Calculated properties

formula & space group & system & theory & minimum stable charge q_min [e] \\
\hline
Al7 N8 Sc1 & Cm & Ag(Al), ordered-alloy cell, site 2a, N coordination number 4, mean interatomic distance to these N atoms 1.91 Å & HSE06 & -2 \\